- Ta2MnFe (No. 225): r2SCAN meta-GGA mean density of states in a window of roughly ±0.2 eV centred on E_F 0.617 states/eV per atom, average Fermi velocity 3.425 10⁵ m/s, spin polarization P close to the Fermi level 64.01 %, maximum atom-resolved spin moment 1.535 μ_B
- PtPd5GeSi2 (Amm2), (010) surface, 16.7 Å film: SevenNet-l3i5 (machine-learned potential) surface energy 1.22 J/m^2
- Ti2Rh3Cu, film, in (10-10) orientation,, ~7 Å slab cut parallel to the {211} planes of the cubic parent structure: r2SCAN meta-GGA WF 4.07 eV
- Ga2NP (Cm): HSE06 hybrid DFT volume per atom 15.5 Å^3/atom
- Ga3Al5PAs7 (No. 6): GFN1-xTB (tight binding) B_0 64 GPa
- In2Al2As2PSb (Cm): HSE06 hybrid DFT theoretical bandgap 0.85 eV
- AgBS2 (No. 4), (100) slab, thickness t = 13.0 Å: r2SCAN meta-GGA (remark: doubtful: this method may have relaxed the cell to another structure than the given one) ionization potential (IP) 5.91 eV
- Cu3Sn2Bi (P63/mmc), Sb substituting for Sn, 1 in 12: DFT (PBEsol) substitutional energy 0.07 eV
- NbGa (No. 141): DFT (PBEsol) theoretical bandgap 0.00 eV
- Co2AgCu2 (R-3m), Mg substituting for Ag, 1 in 7: DFT (PBEsol) mean density of states in a window of roughly ±0.4 eV centred on E_F 0.633 states/eV per atom, spin polarization P close to the Fermi level -49.11 %, maximum atom-resolved spin moment 1.661 μ_B
- CaCo2Sn2 (No. 139), (101) slab, thickness t = 3.9 Å: PBEsol+DMFT largest long-lived d-shell local moment in the paramagnetic state 0.683 μ_B, highest instantaneous on-site magnetic moment of the d electrons 1.525 μ_B, quasiparticle mass enhancement factor m*/m_b 2.196
- SnGeSe4 (No. 112), (101) slab, thickness t = 15.1 Å: BEEF-vdW theoretical E_g^dir 0.595 eV
- vacancy-ordered double perovskite cesium hexabromohafnate (No. 225), (111) slab, thickness t = 12.4 Å: r2SCAN meta-GGA ionization potential (IP) 6.56 eV
- Ba2HfTe4 (No. 11), vanadium-for-Hf substitution, 1 of 4 replaced: DD-r²SCANH (remark: doubtful) theoretical largest gap near E_F 1.822 eV
- magnesium hexafluorostannate (MgSnF6) (No. 148), (11-20) slab, thickness t = 10.6 Å: HSE12 EA 3.79 eV
- Mg4YPt5 (P4/mmm), (110) surface, 9.4 Å film: HSE06 hybrid DFT theoretical bandgap 0.00 eV
- Ti6Ga2N (No. 123), neutral missing N atom (v_N), 36-atom supercell: rev-vdW-DF2 mean density of states in a window of roughly ±0.4 eV centred on E_F 1.109 states/eV per atom
- Ti2PtNiAl2 (No. 187), (11-20) slab, thickness t = 8.7 Å: DFT-LDA WF 4.64 eV
- HfZrMoIr (F-43m): TASK mean density of states in a window of roughly ±0.4 eV centred on E_F 0.751 states/eV per atom
- Ta4MoVC6 (No. 12), (110) slab, thickness t = 8.8 Å: r2SCAN meta-GGA surface energy 2.37 J/m^2
- Sr2HfBiO6 (No. 14): r2SCAN meta-GGA (remark: doubtful: a missing or small moment may come from starting with too little spin, or none) mean density of states in a window of roughly ±0.4 eV centred on E_F 0.212 states/eV per atom
- RhPt2Ga2 (No. 164): DFT-LDA (remark: doubtful: it includes the strain energy of another functional's geometry) heat of formation -0.54 eV/atom
- Pb4SnSTe4 (Cm), Bi substituting for Te (site 4 of 4), 1 in 12: SevenNet-0 (machine-learned potential) (remark: doubtful: it includes the strain energy of another functional's geometry) substitutional energy 1.02 eV
- PtCoO2 delafossite, Zn-for-Co substitution (Zn_Co), 1 of 7 replaced: HSE06 hybrid DFT substitutional energy 0.91 eV